{"compound": "the aqueous reaction H2O + Si(OH)3(OP(O)(OH)2) → H3PO4 + Si(OH)4", "system": "undissociated molecules at 1 mol/L in pure water, no explicit solvent", "method": "PBE0-D3(BJ)/SMD//B3LYP-D4", "remark": "checked against only a few measurements", "ΔG of reaction (25 °C) [kJ/mol]": -7.0}